Compound & Space group & Theory & Result \\
\hline
CuNi$_{2}$Ca & R$\bar{3}$m & r2SCAN meta-GGA & ε″ (interband, 3 eV) 11; ε″ (interband, 5 eV) 5.7 \\
IrZr$_{3}$Hf$_{3}$Sb$_{2}$ & P$\bar{6}$2m & r2SCAN meta-GGA & ε″ (interband, 0.5 eV) 45; ε″ (interband, 0.75 eV) 36; ε″ (interband, 1 eV) 26; ε″ (interband, 1.25 eV) 27; ε″ (interband, 1.5 eV) 27; ε″ (interband, 2 eV) 22 \\
IrNiScY & F$\bar{4}$3m & r2SCAN meta-GGA & ε″ (interband, 0.5 eV) 35; ε″ (interband, 0.75 eV) 50; ε″ (interband, 1 eV) 32; ε″ (interband, 1.25 eV) 18; ε″ (interband, 1.5 eV) 12; ε″ (interband, 2 eV) 9.1 \\
Pd$_{6}$ZrSc & P4/mmm & r2SCAN meta-GGA & ε″ (interband, 0.5 eV) 4.6; ε″ (interband, 0.75 eV) 9.2; ε″ (interband, 1 eV) 2.7; ε″ (interband, 1.25 eV) 1.3; ε″ (interband, 1.5 eV) 11; ε″ (interband, 2 eV) 39 \\
SnGaZn$_{2}$Pd$_{4}$ & P4/mmm & r2SCAN meta-GGA & ε″ (interband, 0.5 eV) 33; ε″ (interband, 0.75 eV) 12; ε″ (interband, 1 eV) 5.4; ε″ (interband, 1.25 eV) 5.4; ε″ (interband, 1.5 eV) 5.0; ε″ (interband, 2 eV) 4.0 \\
Ga$_{12}$ZnY$_{3}$ & P4/mmm & r2SCAN meta-GGA & ε″ (interband, 3 eV) 14; ε″ (interband, 5 eV) 5.1 \\
Al$_{8}$Au$_{5}$La$_{2}$Si$_{2}$ & Cmmm & r2SCAN meta-GGA & ε″ (interband, 3 eV) 13; ε″ (interband, 5 eV) 7.1 \\
Tb$_{9}$Sb$_{5}$O$_{5}$ & P4/n & r2SCAN meta-GGA & ε″ (interband, 0.5 eV) 9.3; ε″ (interband, 0.75 eV) 2.6; ε″ (interband, 1 eV) 1.9; ε″ (interband, 1.25 eV) 1.7; ε″ (interband, 1.5 eV) 2.6; ε″ (interband, 2 eV) 5.0 \\
Sn$_{2}$Pd$_{5}$La$_{2}$ & P4/mmm & r2SCAN meta-GGA & ε″ (interband, 3 eV) 11; ε″ (interband, 5 eV) 6.9 \\
ZnPdNbTi & P4mm & r2SCAN meta-GGA & ε″ (interband, 3 eV) 16; ε″ (interband, 5 eV) 9.0 \\
TiNiIrPt & Pmmm & r2SCAN meta-GGA & ε″ (interband, 3 eV) 32; ε″ (interband, 5 eV) 6.7 \\
Al$_{2}$Cu$_{4}$Ca$_{3}$ & C2/m & r2SCAN meta-GGA & ε″ (interband, 0.5 eV) 98; ε″ (interband, 0.75 eV) 53; ε″ (interband, 1 eV) 29; ε″ (interband, 1.25 eV) 21; ε″ (interband, 1.5 eV) 14; ε″ (interband, 2 eV) 11 \\
Co$_{3}$Mn & P$\bar{6}$m2 & r2SCAN meta-GGA & ε″ (interband, 3 eV) 16; ε″ (interband, 5 eV) 5.9 \\
IrMg$_{6}$ & Cmcm & r2SCAN meta-GGA & ε″ (interband, 0.5 eV) 94; ε″ (interband, 0.75 eV) 60; ε″ (interband, 1 eV) 42; ε″ (interband, 1.25 eV) 29; ε″ (interband, 1.5 eV) 21; ε″ (interband, 2 eV) 16 \\
Au$_{6}$SiBi$_{2}$ & Fm$\bar{3}$m & r2SCAN meta-GGA & ε″ (interband, 3 eV) 12; ε″ (interband, 5 eV) 5.1 \\
ScAuSi & Pnma & r2SCAN meta-GGA & ε″ (interband, 3 eV) 16; ε″ (interband, 5 eV) 8.8 \\
Ag$_{2}$Mg$_{5}$Ca & Immm & r2SCAN meta-GGA & ε″ (interband, 0.5 eV) 105; ε″ (interband, 0.75 eV) 62; ε″ (interband, 1 eV) 26; ε″ (interband, 1.25 eV) 15; ε″ (interband, 1.5 eV) 13; ε″ (interband, 2 eV) 9.0 \\
Sn$_{2}$LaGe & P4/mmm & r2SCAN meta-GGA & ε″ (interband, 3 eV) 12; ε″ (interband, 5 eV) 6.0 \\
CsCl-type lead telluride & - & r²SCAN+rVV10 & ε″ (interband, 0.5 eV) 11; ε″ (interband, 0.75 eV) 10; ε″ (interband, 1 eV) 5.6; ε″ (interband, 1.25 eV) 5.1; ε″ (interband, 1.5 eV) 6.9; ε″ (interband, 2 eV) 40 \\
LaPd5Si2 & Immm & r2SCAN meta-GGA & ε″ (interband, 3 eV) 11; ε″ (interband, 5 eV) 6.3 \\
IrZr & Cmcm & r2SCAN meta-GGA & ε″ (interband, 0.5 eV) 35; ε″ (interband, 0.75 eV) 25; ε″ (interband, 1 eV) 34; ε″ (interband, 1.25 eV) 32; ε″ (interband, 1.5 eV) 25; ε″ (interband, 2 eV) 22 \\
PdPrP & P6$_{3}$/mmc & r2SCAN meta-GGA & ε″ (interband, 0.5 eV) 2.9; ε″ (interband, 0.75 eV) 2.4; ε″ (interband, 1 eV) 2.7; ε″ (interband, 1.25 eV) 8.5; ε″ (interband, 1.5 eV) 29; ε″ (interband, 2 eV) 16 \\
SnY$_{6}$As$_{2}$S$_{3}$ & C2/m & r2SCAN meta-GGA & ε″ (interband, 0.5 eV) 13; ε″ (interband, 0.75 eV) 6.9; ε″ (interband, 1 eV) 4.7; ε″ (interband, 1.25 eV) 4.8; ε″ (interband, 1.5 eV) 5.7; ε″ (interband, 2 eV) 6.7 \\
MoB$_{2}$ (molybdenum diboride) & P6$_{3}$/mmc & r2SCAN meta-GGA & ε″ (interband, 3 eV) 16; ε″ (interband, 5 eV) 9.8 \\